First-principles data

crystal; system; method; remark; result
a-Si₂N₂O with 1.7 NH₂/nm², 3.4 OH/nm² and 3.4 NH/nm²; recoil ejection of H from the surface, H coordinated to 1 O of the surface and sitting 1.06 Å below the top atom, one run after a 7.368 eV kick straight out along the normal, lateral cell area 1.18 nm², 0 K; r2SCAN molecular dynamics; a learned potential made the glass; "H restoring force (t = 1.45 fs) 3.05 eV/Å; H restoring force (t = 3.05 fs) 5.61 eV/Å; H restoring force (t = 5.04 fs) 5.28 eV/Å; H restoring force (t = 9.26 fs) 1.35 eV/Å; H restoring force (t = 21.58 fs) 0.03 eV/Å"
p(2×2)-reconstructed Si(100) slab (initially adsorbate-free, tilted dimers) with HCl added at an areal density of 5.1 nm⁻²; recoil ejection of H from the surface, H coordinated to 1 Si of the surface and sitting 0.81 Å below the top atom, one run after a 3.906 eV kick straight out along the normal, lateral cell area 1.18 nm², 0 K; r2SCAN molecular dynamics; -; H restoring force (t = 83.64 fs) -0.02 eV/Å